compound  system  method  q(Rh) (Hirshfeld, reactant 1) [e]  N-N bond length (reacting bond, second reactant) [Å]  N-N Mayer bond order (reacting bond, second reactant)  Hirshfeld charge q(N) at the reaction centre of the second reactant [e]
the gas-phase oxidative addition Rh(acac)(cod) + N2H4 → Rh(acac)(NH2)2(cod)  acac: acetylacetonate, cod: 1,5-cyclooctadiene  ωB97X-D3(BJ)  0.34  1.42  1.08  -0.23